DFT results

crystal, symmetry, case, theory, remark, result
InGaZnO4, P2/m, "Se on O's site, with its cations ordered, on the O site with 1 Ga + 3 In neighbours at a mean 2.15 Å, net spin 1 μB at charge +3 and 0 μB at charge +2, in a metastable form at charge +2", r²SCAN, it has rearranged away from the named sites; one charge is never the lowest (negative U); an unsure charge correction; one vibration describes it poorly; one charge would lose its carrier to a band; such values missed their lab check, "ħΩ (charge +3, +3/+2 configuration coordinate) 13 meV; Huang–Rhys factor in charge state +2, starting from the geometry of charge state +3 80; ħΩ (charge +2, +3/+2 configuration coordinate) 17 meV; PL FWHM (0 K, electron capture, initial charge +3) 0.42 eV"
gallium nitride, P6₃mc, "I2-type BSF on (0001), ε_∥ = +2% (biaxial, in-plane, tension positive)", r²SCAN, not checked against measurements, planar fault energy 62.4 mJ/m²
cobalt, Fm3̄m, "pair of Mn atoms, each substituting for Co,, 108-site supercell, 2.60 Å apart, on lattice sites 2.48 Å apart, sharing 4 host neighbours, parallel moments", PBEsol on rescaled r2SCAN geometries, the same calculation in r2SCAN missed its lab check on indium's pairs in Cu and Ag, "E_bind (> 0 attractive, < 0 repulsive) -0.041 eV"
"AsH3 adsorbed on Si(111), with one CH3 on each top Si atom", -, "coverage 0.87 per nm², intact", r2SCAN+rVV10, -, net charge of the adsorbed species by Bader partitioning 0.00 e; vacuum level shift ΔE_vac due to adsorption 0.02 eV
diamond-cubic germanium, Fd3̄m, "Zn in an interstitial position, spin-polarized, total moment 0 μB at charge state +2 and 1 μB at charge state +1", HSE06, such values missed their lab check, "relaxation energy in charge state +2, from the equilibrium geometry of charge state +1 0.01 eV; Huang–Rhys factor in charge state +2, starting from the geometry of charge state +1 0.72; ħΩ (charge +2, +2/+1 configuration coordinate) 19 meV; relaxation energy in charge state +1, from the equilibrium geometry of charge state +2 0.01 eV; Huang–Rhys factor in charge state +1, starting from the geometry of charge state +2 0.71; ħΩ (charge +1, +2/+1 configuration coordinate) 19 meV"
(1̄11) facet of monoclinic HfO₂ hydroxylated to 2.3 terminal and 2.3 bridging OH sites per nm², -, "band of the O-H stretch of OH bonded to two Hf (one mode per cell) at the reacting site after the step O-H* + HfBr4 → O-HfBr3* + HBr, slab model with a cell area of 1.3 nm²", PBEsol, not checked against measurements; the product may have lower forms, infrared band strength per cell for out-of-plane polarisation 0.2 km/mol
single gas-phase pair of neutral Ar and Ba atoms, -, "lowest state identified, spin-unrestricted SCF", scalar-relativistic r2SCAN, -, net number of unpaired electrons at 4 Å 0.00
conversion of the ring species cyclo[CH₂CH₂CH₂CH₂CH₂CH₂]* to cyclo[CH₂CH₂CH₂CH₂CH₂CH]* with release of H* onto Mo(111), -, -, optB88-vdW//rev-vdW-DF2, not checked against measurements, "reaction energy E_rxn, non-interacting separate adsorbates -0.21 eV"
interstitial Al in amorphous Zr₄₁Si₁₁N₄₈, -, "relaxed from the largest voids, site-averaged", r²SCAN, a learned potential made the glass, Al Bader charge at the local minimum 2.11 e; volume of the Bader basin of Al at its resting site 6.4 Å³; magnetic moment of Al at rest 0.0 Bohr magnetons; minimum interatomic distance to Al at its resting site 1.86 Å
α-cristobalite SiO₂(101) slab with single (Q3) silanols at a coverage of 4.9 nm⁻², -, "Ga atom (bonded to 3 C, and to O of the surface) of intact adsorbed GaMe3, adsorbed at an areal density of 0.61/nm²", HSE06 ΔSCF on r2SCAN+rVV10 geometries, not checked against measurements, shift in gallium 2p3/2 core-electron binding energy (ΔCEBE) from Ga bonded to 3 C in the free Ga(CH₃)₃ molecule -1.21 eV
Y₆Pt₁₃Ga₄, Im3̄m, relaxed using the r2SCAN functional, r²SCAN, -, mean Fermi velocity v_F 4.64 ×10⁵ m/s
"free-standing ZrO₂ slab (parent phase: polar orthorhombic Pca21, orientation: (111), cation layers: 5)", -, "c-axis polarization, per 46 Å² cell: 1 extra Cl⁻ on the positive side, 1 extra H⁺ on the negative side", one-shot HSE06 on r2SCAN+rVV10 orbitals and geometries, not checked against measurements; sensitive to the arrangement of H, "ionisation energy minus that of the adsorbate-free film (taken from the bulk valence band edge, mean of both sides) -0.34 eV"
amorphous-phase In₂O₃, -, "In atom (bonded to 5 O and 1 H; to 6 O without the defect; 2.17 Å from the defect) at an O vacancy holding one H (charge +1; as H on metal; the missing O was bonded to 4 In; nearest metals In at 2.2 Å, In at 2.2 Å, In at 2.4 Å, In at 2.6 Å and In at 3.6 Å)", HSE06 on r2SCAN geometries, "such values missed their lab check, which had only other elements; a learned potential made the glass; includes a lasting rearrangement of the glass", ¹¹⁵In quadrupolar coupling constant C_Q 266 MHz
layer of adsorbed methylcyclopentadienyl on Ru(0001), -, periodic surface cell of 1.59 square nanometres, optB88-vdW//rev-vdW-DF2, not checked against measurements, "adlayer formation energy per adsorbate at 0.6/nm², with gaseous CH₄ and H₂ as reference states 4.10 eV; adlayer formation energy per adsorbate at 1.3/nm², with gaseous CH₄ and H₂ as reference states 4.15 eV; adlayer formation energy per adsorbate at 1.9/nm², with gaseous CH₄ and H₂ as reference states 4.23 eV; adlayer formation energy per adsorbate at 2.5/nm², with gaseous CH₄ and H₂ as reference states 4.30 eV; adlayer formation energy per adsorbate at 3.1/nm², with gaseous CH₄ and H₂ as reference states 4.80 eV; adlayer formation energy per adsorbate at 4.4/nm², with gaseous CH₄ and H₂ as reference states 5.51 eV"
beta-silicon nitride, -, "complex of substitutional C on the N site and substitutional C on the Si site, charge +1, on the N site with 3 Si at 1.73 Å, atom: Si with 3 N at 1.72 to 1.74 Å and 1 C at 1.93 Å, 1.9 Å from the defect", r²SCAN, -, ground-state partial charge on silicon from Bader analysis 3.00 e; change in Si Bader charge relative to the perfect crystal -0.08 e
gas-phase protolysis Si(CH3)3(N(CH3)2) + HCOOH → Si(CH3)3(OCHO) + HN(CH3)2, -, -, r2SCAN-D4//ωB97X-D3(BJ), the same calculation in ωB97M-V missed its lab check on activation energies, "Δ‡H at 298 K (singlet PES, referenced to separated reactants) 2.3 kJ/mol"